Compound	Space group	Case	Functional	Remark	Result
Sn4Pb2S3Se3(110) surface	P2/m, #10	10.8 Å film	HSEsol	-	calculated smallest direct gap 0.704 eV
Sr2Pd	Pnma	(001) surface, 9.6 Å film	hybrid DFT (HSE06)	-	density of states within about 0.4 eV of the Fermi level 0.554 states/eV per atom
Pt3IrBa2Ge4	P-4m2, #115	-	hybrid DFT (HSE06)	-	density of states within about 0.4 eV of the Fermi level 0.436 states/eV per atom
Pt2RhSc	C2/m, #12	-	optB88-vdW	-	density of states within about 0.4 eV of the Fermi level 0.793 states/eV per atom
BiLaCa2O6(11-20) surface	R-3, #148	9.0 Å film	DFT (PBEsol)	-	surface energy 0.93 J/m²
NiNb8(110) surface	I4/mmm, #139	20.3 Å film	hybrid DFT (HSE06)	-	density of states within about 0.2 eV of the Fermi level 0.839 states/eV per atom
Pt4Ti(100) surface	Imma, #74	7.9 Å film	DFT (r2SCAN)	-	surface energy 2.24 J/m²
Mg2HfZn3	-	(101) film, about 12 Å thick ({310} on the underlying cubic axes)	DFT (PBEsol)	-	work function 4.04 eV
Cu2Rh(0001) surface	P-3m1, #164	6.3 Å film	BLYP	-	density of states within about 0.2 eV of the Fermi level 1.129 states/eV per atom
Al8MgSr3	R3m, #160	Sn(Al) (site 2 of 4), 1 in 32	SevenNet-0 (machine-learned potential)	-	substitution energy -0.56 eV
V3TiC2Ge2	P3m1, #156	As(Ge) (6-fold site), 1 in 8	DFT (PBEsol)	-	density of states within about 0.4 eV of the Fermi level 0.581 states/eV per atom
ThSi2-type yttrium disilicide	I4_1/amd, #141	Bi(Si), 1 in 20	MACE-MPA-0 (machine-learned potential)	doubtful: it relaxed to a cell whose proportions differ from the given one's by over 8%	substitution energy 1.98 eV
CoGa2	P21/m	-	DFT (r2SCAN)	-	lattice constant a 3.719 Å; lattice constant b 10.36 Å; lattice constant c 6.551 Å
Cu2SiO3	Cmc21	(110) surface, 14.0 Å film	hybrid DFT (HSE06)	-	surface energy 0.52 J/m²
Zr4ScSe8	R-3m, #166	neutral Va(Se) (4-fold site), 26-atom cell, from the pure elements	DFT (PBEsol)	-	defect formation energy 3.73 eV
Pd3YSe4	Pm-3n, #223	neutral Pd(Se), 32-atom cell, from the pure elements	MACE-MPA-0 (machine-learned potential)	-	defect formation energy 2.04 eV